| Formula | Symmetry | System | Functional | Frequency below which heat is carried in 100 nm grains (50%) [cm-1] | Frequency below which heat is carried in 100 nm grains (90%) [cm-1] |
|---|---|---|---|---|---|
| rhombohedral Sr2BN2Br | R-3m | at 600 K | DFT-r2SCAN | 70 | 144 |
| orthorhombic VY3O6 | Cmc21 | at 600 K | r2SCAN+U | 70 | 253 |
| LaI3 | Cmcm | at 600 K | r2SCAN+rVV10 | 37 | 100 |
| monoclinic CrMn2Se3S | Cm | at 300 K | DFT-r2SCAN | 60 | 129 |
| Cu2InGaTe4 | I-4 | at 300 K | r2SCAN+rVV10 | 43 | 89 |
| Be2SnSiAs4 | I-4 | at 600 K | DFT-r2SCAN | 74 | 154 |
| rhombohedral CrFeF6 | R-3 | at 300 K | r2SCAN+U | 95 | 311 |
| triclinic In3AuO6 | P-1 | at 600 K | DFT-r2SCAN | 78 | 278 |